DFT results

## MnP-type NiSi(010)/7 H atoms per nm²/MnP-type NiSi(010) junction, lower layer first, close-packed rows parallel
RPBE results
remark: the same calculation in r2SCAN missed its lab check; an idealized interface; the parted faces rebuild; a lower structure may exist
W$_{sep}$ (weakest cleavage plane): 2.06 J/m^2

## Σ3(55$\bar{1}$)/(117)[1$\bar{1}$0] asymmetric tilt GB in diamond cubic Si
r2SCAN meta-GGA results
remark: not checked against measurements; may not be converged; may depend on the cell's size
work of separation into two free surfaces: 2.60 J/m^2